First-principles data

compound, symmetry, theory, result
AlMgSc3, "Cmcm, No. 63", r2SCAN, Al quadrupolar coupling constant C_Q (absolute value) 0.639 MHz; highest-frequency Al NQR line 0.190 MHz
CuNi6Sb, "P-6m2, No. 187", r2SCAN, Sb quadrupolar coupling constant C_Q (absolute value) 23.3 MHz; highest-frequency Sb NQR line 6.24 MHz
NaCu2PSe4, I-42m, r2SCAN, Cu quadrupolar coupling constant C_Q (absolute value) 6.12 MHz; highest-frequency Cu NQR line 3.06 MHz; V_zz at the P nucleus 0.58 ×10²¹ V/m²; asymmetry parameter of the electric field gradient at P 0.00; V_zz at the Se nucleus 44.7 ×10²¹ V/m²; asymmetry parameter of the electric field gradient at Se 0.44
La2Ni9Sb, "Cmmm, No. 65", r2SCAN, Sb quadrupolar coupling constant C_Q (absolute value) 68.0 MHz; highest-frequency Sb NQR line 18.3 MHz
RuTa2V, "P4/mmm, No. 123", r2SCAN, V quadrupolar coupling constant C_Q (absolute value) 4.98 MHz; highest-frequency V NQR line 1.07 MHz; V_zz at the Ru nucleus -4.78 ×10²¹ V/m²; asymmetry parameter of the electric field gradient at Ru 0.00; Ru quadrupolar coupling constant C_Q (absolute value) 53.2 MHz; highest-frequency Ru NQR line 15.9 MHz
BaAsN, P-6m2, r2SCAN+rVV10, N quadrupolar coupling constant C_Q (absolute value) 3.66 MHz; highest-frequency N NQR line 2.75 MHz
AuCTaTi2, "P4/mmm, No. 123", r2SCAN, Ta quadrupolar coupling constant C_Q (absolute value) 4101 MHz; highest-frequency Ta NQR line 879 MHz; V_zz at the C nucleus -0.32 ×10²¹ V/m²; asymmetry parameter of the electric field gradient at C 0.00
SrNi2P2, I4/mmm, r2SCAN, Ni quadrupolar coupling constant C_Q (absolute value) 5.74 MHz; highest-frequency Ni NQR line 2.87 MHz; V_zz at the P nucleus 1.81 ×10²¹ V/m²; asymmetry parameter of the electric field gradient at P 0.00
Br4KLiSr, "P2_1/m, No. 11", r2SCAN+rVV10, Li quadrupolar coupling constant C_Q (absolute value) 0.036 MHz; highest-frequency Li NQR line 0.018 MHz; V_zz at the Sr nucleus 4.37 ×10²¹ V/m²; asymmetry parameter of the electric field gradient at Sr 0.58; Sr quadrupolar coupling constant C_Q (absolute value) 32.2 MHz; highest-frequency Sr NQR line 5.22 MHz
Ag2Cl2ITl, "P2_1/m, No. 11", r2SCAN+rVV10, I quadrupolar coupling constant C_Q (absolute value) 493 MHz; highest-frequency I NQR line 146 MHz
C9H6BrNO, P21/c, r2SCAN+rVV10, N quadrupolar coupling constant C_Q (absolute value) 5.93 MHz; highest-frequency N NQR line 5.53 MHz; V_zz at the Br nucleus 73.7 ×10²¹ V/m²; asymmetry parameter of the electric field gradient at Br 0.11; Br quadrupolar coupling constant C_Q (absolute value) 550 MHz; highest-frequency Br NQR line 276 MHz
Ba3IrLiO9Ru, "P6_3mc, No. 186", r2SCAN, Ru quadrupolar coupling constant C_Q (absolute value) 21.2 MHz; highest-frequency Ru NQR line 6.37 MHz
Ni4TiS4, I-42m, r2SCAN, S quadrupolar coupling constant C_Q (absolute value) 6.72 MHz; highest-frequency S NQR line 3.36 MHz
NaO2Pr, "I4_1/amd, No. 141", r2SCAN, O quadrupolar coupling constant C_Q (absolute value) 1.15 MHz; highest-frequency O NQR line 0.314 MHz
Br2Cs6H3I, "C2/m, No. 12", r2SCAN+rVV10, Br quadrupolar coupling constant C_Q (absolute value) 16.3 MHz; highest-frequency Br NQR line 8.18 MHz
TiNb4Zn, P4/mmm, r2SCAN, Zn quadrupolar coupling constant C_Q (absolute value) 4.86 MHz; highest-frequency Zn NQR line 1.46 MHz
As4Ba2CaGa2, "C2/m, No. 12", r2SCAN+rVV10, Ca quadrupolar coupling constant C_Q (absolute value) 3.76 MHz; highest-frequency Ca NQR line 0.805 MHz; V_zz at the Ga nucleus -5.04 ×10²¹ V/m²; asymmetry parameter of the electric field gradient at Ga 0.47; Ga quadrupolar coupling constant C_Q (absolute value) 20.9 MHz; highest-frequency Ga NQR line 10.8 MHz
GaRbTe3Yb, "Cmcm, No. 63", r2SCAN+rVV10, Ga quadrupolar coupling constant C_Q (absolute value) 20.0 MHz; highest-frequency Ga NQR line 11.4 MHz
F6KMgMo, "Imma, No. 74", r2SCAN+U, Mg quadrupolar coupling constant C_Q (absolute value) 9.47 MHz; highest-frequency Mg NQR line 2.83 MHz; V_zz at the Mo nucleus -4.76 ×10²¹ V/m²; asymmetry parameter of the electric field gradient at Mo 0.73; Mo quadrupolar coupling constant C_Q (absolute value) 2.53 MHz; highest-frequency Mo NQR line 0.701 MHz
Rb2Se5Ti2, "C2/c, No. 15", r2SCAN+rVV10, Ti quadrupolar coupling constant C_Q (absolute value) 13.4 MHz; highest-frequency Ti NQR line 2.81 MHz
GaLaNi4, "Cmmm, No. 65", r2SCAN, Ga quadrupolar coupling constant C_Q (absolute value) 24.4 MHz; highest-frequency Ga NQR line 13.7 MHz
Au2Ga2HfZr, "P-6m2, No. 187", r2SCAN, Zr quadrupolar coupling constant C_Q (absolute value) 21.1 MHz; highest-frequency Zr NQR line 6.34 MHz; V_zz at the Ga nucleus 6.75 ×10²¹ V/m²; asymmetry parameter of the electric field gradient at Ga 0.00; Ga quadrupolar coupling constant C_Q (absolute value) 27.9 MHz; highest-frequency Ga NQR line 14.0 MHz
Cu2InLa2Pd5, "P4/mbm, No. 127", r2SCAN, Cu quadrupolar coupling constant C_Q (absolute value) 32.7 MHz; highest-frequency Cu NQR line 17.6 MHz; V_zz at the In nucleus 3.93 ×10²¹ V/m²; asymmetry parameter of the electric field gradient at In 0.00; In quadrupolar coupling constant C_Q (absolute value) 73.4 MHz; highest-frequency In NQR line 12.2 MHz
SrMoO3(HAsO4)·H2O, "C2/c, No. 15", r2SCAN, Mo quadrupolar coupling constant C_Q (absolute value) 5.48 MHz; highest-frequency Mo NQR line 1.52 MHz; V_zz at the As nucleus 11.6 ×10²¹ V/m²; asymmetry parameter of the electric field gradient at As 0.37; As quadrupolar coupling constant C_Q (absolute value) 87.5 MHz; highest-frequency As NQR line 44.8 MHz
FGdO, "P4/nmm, No. 129", r2SCAN, O quadrupolar coupling constant C_Q (absolute value) 0.094 MHz; highest-frequency O NQR line 0.028 MHz; V_zz at the F nucleus -0.25 ×10²¹ V/m²; asymmetry parameter of the electric field gradient at F 0.00
Cl3I3La2, "P-6, No. 174", r2SCAN+rVV10, Cl quadrupolar coupling constant C_Q (absolute value) 11.9 MHz; highest-frequency Cl NQR line 6.00 MHz
Sb2ZnZr5, "I4/mcm, No. 140", r2SCAN, Sb quadrupolar coupling constant C_Q (absolute value) 159 MHz; highest-frequency Sb NQR line 42.6 MHz
CuLaSSe2Sr, "Cmcm, No. 63", r2SCAN+rVV10, La quadrupolar coupling constant C_Q (absolute value) 15.6 MHz; highest-frequency La NQR line 3.20 MHz; V_zz at the Cu nucleus -0.81 ×10²¹ V/m²; asymmetry parameter of the electric field gradient at Cu 0.20; Cu quadrupolar coupling constant C_Q (absolute value) 4.33 MHz; highest-frequency Cu NQR line 2.18 MHz
stannite Cu2ZnGeSe4, I-42m, r2SCAN, Zn quadrupolar coupling constant C_Q (absolute value) 4.56 MHz; highest-frequency Zn NQR line 1.37 MHz; V_zz at the Ge nucleus 0.57 ×10²¹ V/m²; asymmetry parameter of the electric field gradient at Ge 0.00; Ge quadrupolar coupling constant C_Q (absolute value) 2.70 MHz; highest-frequency Ge NQR line 0.451 MHz
Cr2Mo3V2, "C2/m, No. 12", r2SCAN, Cr quadrupolar coupling constant C_Q (absolute value) 5.27 MHz; highest-frequency Cr NQR line 2.79 MHz
O6RuSrV, "P3, No. 143", r2SCAN, Ru quadrupolar coupling constant C_Q (absolute value) 17.7 MHz; highest-frequency Ru NQR line 5.31 MHz; V_zz at the V nucleus 2.89 ×10²¹ V/m²; asymmetry parameter of the electric field gradient at V 0.01; V quadrupolar coupling constant C_Q (absolute value) 3.63 MHz; highest-frequency V NQR line 0.779 MHz
AsFe3N, "I4/mcm, No. 140", r2SCAN, N quadrupolar coupling constant C_Q (absolute value) 0.678 MHz; highest-frequency N NQR line 0.509 MHz